Calculated properties

hydroxylated monoclinic HfO2(001), with 7.6 bridging OH per nm², surface O atom (bonded to 2 Hf; accepting an H bond from N; 0.8 Å below the adsorbate-free surface's top heavy atom) beside reacted HfCp(NMe2)3 (turned into C11H24HfN3 (with H from the slab, on Hf and O)), coverage 0.95 per nm² by r2SCAN on r2SCAN+rVV10 geometries (remark: other products may be lower) → Bader atomic charge q(O) in the electronic ground state -1.28 e, net Bader charge of the core-ionized oxygen atom, core-hole charge included -0.77 e